With r2SCAN+rVV10, we obtain for a 2D form of ZrTeS4 in P2/m (number of layers: 3) (remark: doubtful) a CBM effective mass of 0.40 m₀. With r2SCAN+D4, we obtain for Cu2SiSe3 in Cmc2_1 a CBM effective mass of 0.14 m₀. Calculations on Al3GaSe6 in Cm with r2SCAN yield a CBM effective mass of 0.42 m₀. Calculations on Ta4Sc2LuYO16 in C2 with r2SCAN yield a CBM effective mass of 1.50 m₀.